Calculated properties

Compound & Symmetry & Theory & Result \\
\hline
monoclinic Zn$_2$Mg$_2$OTe$_3$ & Cm & r2SCAN & hole mass (harmonic mean over directions) 0.291 m_e \\
Na$_{2}$CaSnCl$_{6}$ & R3 & PBEsol & hole mass (harmonic mean over directions) 3.080 m_e; shear modulus (Hill average) 8.87 GPa; Young's modulus (Hill average) 23.85 GPa; elastic constant C11 37.07 GPa; elastic constant C12 21.13 GPa \\
rhombohedral NaGeCl$_3$ & R3c & r2SCAN+D3(BJ)-ATM & hole mass (harmonic mean over directions) 1.188 m_e \\
tetragonal WSrS$_4$ & I4$_1$/a & r2SCAN & hole mass (harmonic mean over directions) 1.471 m_e \\